- Ni2As3 in R-3c, #167: r²SCAN mean Bader charge on nickel atoms 0.09 e, mean Bader charge on arsenic atoms -0.06 e
- Fe7Co in Im-3m: r²SCAN density 8.09 g/cm^3
- La4Sb2N2S in C2/m, #12: r2SCAN+rVV10 product of resistivity and electron mean free path along the least favourable axis 447 ×10⁻¹⁶ Ω m²
- La3Ir2Ga3 in Cmcm, #63: r²SCAN La-5d N(EF) per eV per La atom 0.76, La-4f N(EF) per eV per La atom 0.11, Ir-5d N(EF) per eV per Ir atom 0.44, Ga-4s N(EF) per eV per Ga atom 0.047, Ga-4p N(EF) per eV per Ga atom 0.57